Within PET-OMAD-S (machine-learned potential), TaMo2Ga (P4/mmm) (remark: without LO-TO splitting) is found to have an ω_max(Γ) of 227 cm^-1. Rh5Ni (P4/mmm) was studied in BEEF-vdW, where its density of states within about 0.2 eV of the Fermi energy equals 1.603 states/eV per atom. LaTiAu2Zn (I-4m2) was studied in HSE06, where its computed E_gap equals 0.00 eV. Au2Ge2BiSb (Pm) (under uniaxial strain of -1% in the [001] direction) was studied in r2SCAN (remark: without LO-TO splitting), where its ω_max(Γ) equals 152 cm^-1.